Simulation summary

Within r²SCAN, LaFe4Sb12 in Im-3 is found to have a mean atoms-in-molecules (AIM) basin volume for La of 22.6 Å3, a mean atoms-in-molecules (AIM) basin volume for Fe of 13.4 Å3 and a mean atoms-in-molecules (AIM) basin volume for Sb of 25.8 Å3.
Within r2SCAN+rVV10, C23H27BrO4 in P1 is found to have a mean atoms-in-molecules (AIM) basin volume for C of 8.8 Å3, a mean atoms-in-molecules (AIM) basin volume for H of 6.7 Å3, a mean atoms-in-molecules (AIM) basin volume for O of 16.5 Å3 and a mean atoms-in-molecules (AIM) basin volume for Br of 37.9 Å3.
tetragonal Al1 Pd2 Zr2 in P4/mbm was studied in r²SCAN, where its mean atoms-in-molecules (AIM) basin volume for Zr equals 14.3 Å3, its mean atoms-in-molecules (AIM) basin volume for Pd equals 23.1 Å3 and its mean atoms-in-molecules (AIM) basin volume for Al equals 18.1 Å3.
Within r²SCAN, tetragonal Cu1 Rh2 Zr1 in P4/mmm is found to have a mean atoms-in-molecules (AIM) basin volume for Zr of 12.0 Å3, a mean atoms-in-molecules (AIM) basin volume for Rh of 17.3 Å3 and a mean atoms-in-molecules (AIM) basin volume for Cu of 12.4 Å3.
rhombohedral Al2 Au1 Ba1 in R-3m was studied in r²SCAN, where its mean atoms-in-molecules (AIM) basin volume for Ba equals 31.3 Å3, its mean atoms-in-molecules (AIM) basin volume for Au equals 40.2 Å3 and its mean atoms-in-molecules (AIM) basin volume for Al equals 16.5 Å3.
orthorhombic Cd1 Cu1 Rb1 S2 in Cmme was studied in r2SCAN+rVV10, where its mean atoms-in-molecules (AIM) basin volume for Rb equals 27.9 Å3, its mean atoms-in-molecules (AIM) basin volume for Cu equals 17.6 Å3, its mean atoms-in-molecules (AIM) basin volume for Cd equals 18.4 Å3 and its mean atoms-in-molecules (AIM) basin volume for S equals 29.8 Å3.
triclinic C14H10O5 in P-1 was studied in r2SCAN+rVV10, where its mean atoms-in-molecules (AIM) basin volume for C equals 8.9 Å3, its mean atoms-in-molecules (AIM) basin volume for H equals 5.2 Å3 and its mean atoms-in-molecules (AIM) basin volume for O equals 15.7 Å3.
Within r²SCAN, Ba(PF6)F in P-1 is found to have a mean atoms-in-molecules (AIM) basin volume for Ba of 24.1 Å3, a mean atoms-in-molecules (AIM) basin volume for P of 2.1 Å3 and a mean atoms-in-molecules (AIM) basin volume for F of 13.5 Å3.
rhombohedral B2 Cr1 O6 Zn1 in R-3 was studied in r2SCAN+U, where its mean atoms-in-molecules (AIM) basin volume for Zn equals 8.6 Å3, its mean atoms-in-molecules (AIM) basin volume for Cr equals 6.8 Å3, its mean atoms-in-molecules (AIM) basin volume for B equals 1.4 Å3 and its mean atoms-in-molecules (AIM) basin volume for O equals 11.6 Å3.
monoclinic Li1 Na1 Se2 Sn1 in C2/m was studied in r2SCAN+rVV10, where its mean atoms-in-molecules (AIM) basin volume for Na equals 10.7 Å3, its mean atoms-in-molecules (AIM) basin volume for Li equals 3.4 Å3, its mean atoms-in-molecules (AIM) basin volume for Sn equals 31.6 Å3 and its mean atoms-in-molecules (AIM) basin volume for Se equals 40.9 Å3.
Ta6O in C2/m was studied in r²SCAN, where its mean atoms-in-molecules (AIM) basin volume for Ta equals 17.5 Å3 and its mean atoms-in-molecules (AIM) basin volume for O equals 8.7 Å3.
Within r2SCAN+rVV10, monoclinic C12H6F6N2O in C2/c is found to have a mean atoms-in-molecules (AIM) basin volume for C of 8.8 Å3, a mean atoms-in-molecules (AIM) basin volume for H of 6.2 Å3, a mean atoms-in-molecules (AIM) basin volume for O of 14.9 Å3, a mean atoms-in-molecules (AIM) basin volume for N of 16.2 Å3 and a mean atoms-in-molecules (AIM) basin volume for F of 14.8 Å3.